MnRh2Al in Fm-3m, (110) surface, 6.3 Å film by HISS → density of states N(E) averaged over approximately E$_F$ ± 0.2 eV 0.294 states/eV per atom, max. atomic spin moment m$_s$ 4.452 μB
tetragonal Sc$_3$BC$_3$ in #123, (110) slab, 7.0 Å slab by r2SCAN+rVV10 → density of states N(E) averaged over approximately E$_F$ ± 0.2 eV 0.125 states/eV per atom
HoAu2 in I4/mmm, (001) surface, 4.5 Å film by r²SCAN (remark: doubtful) → density of states N(E) averaged over approximately E$_F$ ± 0.2 eV 2.012 states/eV per atom
hexagonal titanium nickel gallium nitride (Ti$_4$NiGaN$_2$) in #187, (11$\bar{2}$0) slab, 4.4 Å slab by HSE → density of states N(E) averaged over approximately E$_F$ ± 0.2 eV 0.353 states/eV per atom
tetragonal Zr-Au-Cu compound ZrAuCu in #107, (100) slab, 6.8 Å slab by r²SCAN → density of states N(E) averaged over approximately E$_F$ ± 0.2 eV 0.800 states/eV per atom
TiTaO4 in P2/c, (010) surface, 16.9 Å film by r²SCAN → density of states N(E) averaged over approximately E$_F$ ± 0.2 eV 0.162 states/eV per atom, spin polarisation of the electronic states near the Fermi level 99.75 %, max. atomic spin moment m$_s$ 0.725 μB
Pt3Ga in I4/mcm, (101) surface, 6.7 Å film by TM → density of states N(E) averaged over approximately E$_F$ ± 0.2 eV 0.848 states/eV per atom
Y2MnGa3 in P63/mmc, (10-10) surface, 14.3 Å film by r²SCAN → density of states N(E) averaged over approximately E$_F$ ± 0.2 eV 0.485 states/eV per atom, spin polarisation of the electronic states near the Fermi level 3.22 %, max. atomic spin moment m$_s$ 3.871 μB
rhombohedral hafnium gallium nitride (Hf$_2$GaN) in #160, (11$\bar{2}$0) slab, 9.5 Å slab by vdW-DF3-opt1 → density of states N(E) averaged over approximately E$_F$ ± 0.2 eV 0.552 states/eV per atom
monoclinic Zn-Ga-Al compound Zn$_4$Ga$_5$Al$_2$ in #12, (001) slab, 12.1 Å slab by GGA-PBEsol → density of states N(E) averaged over approximately E$_F$ ± 0.2 eV 0.374 states/eV per atom
tetragonal La-Zn compound La$_8$Zn in #139, (110) slab, 7.5 Å slab by HSEsol → density of states N(E) averaged over approximately E$_F$ ± 0.2 eV 1.002 states/eV per atom
orthorhombic Hf-Ta-W compound HfTa$_5$W$_6$ in #71, (001) slab, 20.5 Å slab by LDA → density of states N(E) averaged over approximately E$_F$ ± 0.2 eV 0.900 states/eV per atom
tetragonal Ti-Au-Zn compound TiAu$_3$Zn$_2$ in #123, (110) slab, 8.6 Å slab by HSE → density of states N(E) averaged over approximately E$_F$ ± 0.2 eV 0.361 states/eV per atom, max. atomic spin moment m$_s$ 1.462 μB
La2H5 in I41/amd, (110) surface, 5.8 Å film by HSE → density of states N(E) averaged over approximately E$_F$ ± 0.2 eV 0.265 states/eV per atom
NbCoB2 in Pnma, (010) surface, 7.9 Å film by LDA → density of states N(E) averaged over approximately E$_F$ ± 0.2 eV 0.605 states/eV per atom
monoclinic lanthanum nickel silicide (La$_3$Ni$_4$Si$_2$) in #12, (110) slab, 14.9 Å slab by r²SCAN → density of states N(E) averaged over approximately E$_F$ ± 0.2 eV 0.750 states/eV per atom
Sc2Zn2Sn, (100) film, about 10 Å thick (on the ordered crystal's own axes), with Y for the outermost Sc by GGA-PBEsol → density of states N(E) averaged over approximately E$_F$ ± 0.2 eV 0.712 states/eV per atom
tetragonal calcium ruthenium cobalt arsenide (CaRuCoAs$_2$) in #119, (100) slab, 5.9 Å slab by GGA-PBEsol → density of states N(E) averaged over approximately E$_F$ ± 0.2 eV 0.647 states/eV per atom
IrNi3 in P4/mmm, (110) surface, 5.5 Å film by HSE (remark: doubtful: the cells may be in different spin or electronic states, so their differences needn't come from the stated change) → density of states N(E) averaged over approximately E$_F$ ± 0.2 eV 0.244 states/eV per atom, spin polarisation of the electronic states near the Fermi level 9.37 %, max. atomic spin moment m$_s$ 1.151 μB
tetragonal Mg-La-Sn compound MgLaSn in #139 by LDA → density of states N(E) averaged over approximately E$_F$ ± 0.2 eV 0.545 states/eV per atom
hexagonal Zr-Ni-Ga compound ZrNiGa in #189 by HSE → density of states N(E) averaged over approximately E$_F$ ± 0.2 eV 0.238 states/eV per atom
BaCaCu2Si2 in P-3m1, (11-20) surface, 8.2 Å film by vdW-DF3-opt1 → density of states N(E) averaged over approximately E$_F$ ± 0.2 eV 0.920 states/eV per atom
TaCo3 in P63/mmc, (10-10) surface, 8.8 Å film by GGA-PBEsol → density of states N(E) averaged over approximately E$_F$ ± 0.2 eV 1.239 states/eV per atom, spin polarisation of the electronic states near the Fermi level -39.35 %, max. atomic spin moment m$_s$ 1.452 μB
Y3GeTe2 in C2/m, (010) surface, 6.3 Å film by HSE → density of states N(E) averaged over approximately E$_F$ ± 0.2 eV 0.343 states/eV per atom